According to PBEsol on HSE06 geometries, cobalt replacing hafnium in monoclinic hafnia (charge +1, spin 1, about C1 symmetry, nucleus: Co with 6 O at 1.83 to 2.06 Å, part of the defect and with the most spin) (remark: not checked against measurements; a lower, rearranged state exists; the ground state is unsure; another electronic state than HSE06's) has a C_Q(⁵⁹Co) of -51.9 MHz.
At the PBEsol on HSE06 geometries level, Co on Si's site in 4H-SiC (P63mc) (4H polytype, charge -2, spin 3/2, on the hexagonal site of Si, about C3v symmetry, nucleus: Co with 4 C at 2.02 to 2.03 Å, part of the defect and with the most spin) (remark: not checked against measurements) shows a C_Q(⁵⁹Co) of 2.36 MHz.
According to PBEsol on HSE06 geometries, cobalt replacing gallium in gallium(III) nitride (charge -1, spin 3/2, about C3v symmetry, nucleus: Co with 4 N at 2.02 to 2.03 Å, part of the defect and with the most spin) (remark: not checked against measurements) has a C_Q(⁵⁹Co) of -5.05 MHz.
According to DD-PBE0 on HSE06 geometries, B on Si's site next to interstitial Co in diamond cubic Si (Fd-3m) (charge 0, spin 1, about C3v symmetry, nucleus: Co with 1 B at 2.17 Å and 9 Si at 2.44 to 2.79 Å, part of the defect and with the most spin) (remark: not checked against measurements) has a C_Q(⁵⁹Co) of -4.95 MHz.